Simulation summary

According to r²SCAN, TiCoGa$_{5}$ (#123) has a TCR at room temperature of 0.36 % per K, a volume resistivity at 77 K of 2.9 μΩ·cm, a 300 K resistivity of a 8 nm line along the most conductive of the three axes of 28 μΩ·cm, an electronic mean free path λ at room temperature weighted by contribution to the current of 7.9 nm, a transport relaxation time τ$_{tr}$ (Drude model, 300 K) of 11 fs and a Wiedemann–Franz estimate of κ$_{e}$ at room temperature of 38 W/m·K.
At the HSE06 with spin–orbit coupling level, hole-type charge carriers in Na$_{2}$ZnSiO$_{4}$ (#7) (remark: The holes are so heavy that they may hop rather than move in bands, which the calculation assumes) shows a S at carrier concentration 1e+18 cm⁻³ and T = 600 K of 821 μV K⁻¹, a S at carrier concentration 1e+19 cm⁻³ and T = 600 K of 623 μV K⁻¹, a S at carrier concentration 1e+20 cm⁻³ and T = 600 K of 425 μV K⁻¹ and a S at carrier concentration 1e+21 cm⁻³ and T = 600 K of 229 μV K⁻¹.
At the r²SCAN level, Zn$_{3}$SeS$_{2}$ (#9) shows an atomic volume of 21 Å3/atom.
At the r2SCAN+rVV10 level, CsYZnSe$_{3}$ (#63) (calculated at 600 K) shows a grain-interior phonon thermal conductivity parallel to a at 100 nm grain size of 1.1 W/m·K, a single-grain lattice thermal conductivity κ$_{l}$ (b axis, 100 nm grain) of 0.35 W/m·K and a κ$_{L}$ ∥ c (within one 100 nm grain) of 0.74 W/m·K.
According to r2SCAN+U, VB$_{4}$O$_{7}$ (#63) (calculated at 300 K) has a κ$_{ph}$ ∥ a of 30 W/m·K, a lattice thermal conductivity κ$_{l}$ in the b direction of 29 W/m·K and a c-axis phonon thermal conductivity k$_{ph}$ of 34 W/m·K.
At the r2SCAN and r2SCAN+rVV10 level, GaAl$_{2}$Sb$_{3}$ (#9) (remark: signs depend on the cell's orientation) shows a r33 Pockels coefficient of -3.14 pm/V, a r21 Pockels coefficient of -2.15 pm/V, a r62 Pockels coefficient of -2.15 pm/V, a r11 Pockels coefficient of 2.14 pm/V, a r51 Pockels coefficient of 1.52 pm/V and a r42 Pockels coefficient of 1.51 pm/V.
According to r²SCAN, Cu2CdSiSe2S2 (C2) has a static relative permittivity of 10.
According to r2SCAN with spin–orbit coupling, BiCuP$_{2}$Se$_{6}$ (#148) (remark: The undoped crystal's own electrons and holes change the coefficient by 10 μV/K or more up to 10¹⁸ per cm³ at 900 K, and the second set's often at heavier doping and lower temperature too. Those values hang on the gap, and on giving electrons and holes the same relaxation time. r2SCAN usually makes a gap too narrow. HSE06 gives these bands a gap of 1.61 eV) has a σ/τ (undoped, 900 K) of 0.0052 ×10¹⁸ per Ω m s.
At the r2SCAN+rVV10 level, Na$_{2}$BeGeCl$_{6}$ (#146) shows a ΔH$_{f}$ of -1.6 eV atom⁻¹.
According to HSE06 with spin–orbit coupling, conduction electrons in AlSe (#194) has a S at carrier concentration 1e+18 cm⁻³ and T = 300 K of -510 μV K⁻¹, a S at carrier concentration 1e+19 cm⁻³ and T = 300 K of -313 μV K⁻¹, a S at carrier concentration 1e+20 cm⁻³ and T = 300 K of -138 μV K⁻¹ and a S at carrier concentration 1e+21 cm⁻³ and T = 300 K of -38 μV K⁻¹.
According to r2SCAN+rVV10, demicheleite-(Br) (BiSBr) (#62) (calculated at 300 K) has a 50% thermal conductivity accumulation frequency at 100 nm grain size of 38 cm^-1 and a 90% thermal conductivity accumulation frequency at 100 nm grain size of 104 cm^-1.
At the r2SCAN+rVV10 level, LaCuTe2 (P21/c) (at 300 K) shows a cubic anharmonicity of the forces at classical thermal amplitudes as a percentage of the harmonic term of 21, a four-phonon percentage of the total scattering rate of heat-carrying phonons of 10 and a wave-like tunneling share of κ$_{L}$ in percent of 13.
At the r²SCAN level, CsZr2(PO4)3 (R-3c) shows an average frequency weighted by the Cs partial VDOS of 66 cm^-1, an average frequency weighted by the Zr partial VDOS of 233 cm^-1, an average frequency weighted by the P partial VDOS of 653 cm^-1 and an average frequency weighted by the O partial VDOS of 497 cm^-1.
At the r²SCAN level, La$_{2}$AgCuO$_{2}$Te$_{2}$ (#115) shows a C11 of 137 GPa, a C12 of 45.8 GPa, a C13 of 48.9 GPa, a C33 of 81.6 GPa, a C44 of 4.0 GPa and a C66 of 38.5 GPa.
At the r²SCAN level, Cu$_{2}$CdGeSe$_{2}$S$_{2}$ (#5) shows an average electronic permittivity ε$_{el}$ of 9.71.
According to r²SCAN, Sc$_{2}$(CN$_{2}$)$_{3}$ (#167) has a one-dimensional r.m.s. amplitude of vibration of scandium atoms at 298 K of 0.084 angstrom, a one-dimensional r.m.s. amplitude of vibration of carbon atoms at 298 K of 0.094 angstrom and a one-dimensional r.m.s. amplitude of vibration of nitrogen atoms at 298 K of 0.108 angstrom.
According to HSE06 with spin–orbit coupling, hole-type charge carriers in ScCuGe (#189) has a S at carrier concentration 1e+18 cm⁻³ and T = 600 K of -20 μV K⁻¹, a S at carrier concentration 1e+19 cm⁻³ and T = 600 K of -20 μV K⁻¹, a S at carrier concentration 1e+20 cm⁻³ and T = 600 K of -20 μV K⁻¹ and a S at carrier concentration 1e+21 cm⁻³ and T = 600 K of 18 μV K⁻¹.
According to r2SCAN+U and HSE06, Sr2CoWO6 (C2/m) has an ε$_{inf}$ of 4.39, an ionic contribution to the dielectric constant of 16.8, a refractive index n of 2.09, an optical birefringence of 0.013, a sub-bandgap reflectance of 0.125 and an electronic polarisability of 15.8 Å³ per formula unit.
At the HSE06 with spin–orbit coupling level, LiIrSn$_{4}$ (#140) shows an intrinsic S at room temperature of -21 μV K⁻¹, an intrinsic S at 600 K of -19 μV K⁻¹ and an intrinsic S at 900 K of -14 μV K⁻¹.
According to r2SCAN+rVV10 and r2SCAN, AsOF$_{3}$ (#1) has a frequency of the strongest IR mode of 841 cm^-1, an integrated IR intensity (strongest peak) of 341 km/mol, a combined IR intensity of all vibrational modes of 1419 km/mol and a highest polar longitudinal optical phonon frequency of 942 cm^-1.
At the r²SCAN level, Hf$_{2}$O(AsO$_{4}$)$_{2}$ (#12) shows a highest polar longitudinal optical phonon frequency of 1023 cm^-1.
At the r2SCAN and HSE06 level, SrIrTeO$_{6}$ (#149) shows a highest polar longitudinal optical phonon frequency of 689 cm^-1.
According to r2SCAN with spin–orbit coupling, electrons in Al2SiS (I-42d) has a S at carrier concentration 1e+18 cm⁻³ and T = 900 K of -596 μV K⁻¹, a S at carrier concentration 1e+19 cm⁻³ and T = 900 K of -399 μV K⁻¹, a S at carrier concentration 1e+20 cm⁻³ and T = 900 K of -215 μV K⁻¹ and a S at carrier concentration 1e+21 cm⁻³ and T = 900 K of -83 μV K⁻¹.
At the r²SCAN level, Cu$_{2}$ZnGeTe$_{2}$S$_{2}$ (#5) shows a maximum TSM electromechanical coupling k² of 0.2 %, a thin-film piezo coefficient e31f (max.) of 0.13 C m⁻² and an energy harvesting figure of merit in the optimum orientation of 0.1 GPa.